DFT results

Compound; Space group; System; Theory; Result
Sn₂SiC; P3m1; -; LDA; density of states within about 0.2 eV of the Fermi energy 0.189 states/eV per atom
CaLaAuCu; Amm2; cell parameters taken from CaLaPdCu; r²SCAN+rVV10; "density of states within about 0.2 eV of the Fermi energy 0.693 states/eV per atom; mean Fermi speed 3.783 10⁵ m/s"
MoTaSe₄; P6̄m2; cell parameters taken from MoVSe₄; LDA; density of states within about 0.2 eV of the Fermi energy 0.479 states/eV per atom
La₆MnZnN₂; I4/mmm; -2.4% equibiaxial strain in (110); vdW-DF2; "density of states within about 0.2 eV of the Fermi energy 0.945 states/eV per atom; spin polarization around the Fermi energy -6.58 %; maximum atom-resolved spin moment 3.592 Bohr magnetons"